HSE12s predicts that a neutral Sn antisite on the Ca site (next to 12 Au and 4 Sn) in Sn3Au8Ca3 (P-1) (cell size N_atoms = 28) has a density of states within about 0.4 eV of the Fermi level of 0.328 states/eV per atom.
r²SCAN gives the (11-20) facet of GaNiTa (P-6m2) (8.2-Å-thick slab) a surface energy of 2.3 J/m2.
r2SCAN+rVV10 predicts that a 2D form of CoAuF6 (P-1) (1L) has a magnetic moment of 0.5 μB/atom.
optB88-vdW gives Ti4Cd3MgN8 (P1) a hole mass (harmonic mean over directions) of 1.200 m_e.
GGA-PBEsol predicts that Ga3Zn4AgSr2 (C222) has a lattice constant a of 6.176 Å, a lattice constant b of 6.179 Å and a lattice constant c of 10.48 Å.
r²SCAN predicts that a Sn-for-Si substitution (site 2 of 2) in HfSiC2 (P63mc) (1 out of 12) has a substitution energy of 1.1 eV.
GGA-PBEsol gives MgY3Sc3Se8 (R-3m) a density of states within about 0.4 eV of the Fermi level of 0.306 states/eV per atom.
r2SCAN+rVV10 predicts that Li4H16As3PC4O12 (P1) has an energy of mixing from LiH4PCO3 and LiH4AsCO3 in the P21/c structure of 0.468 meV/atom.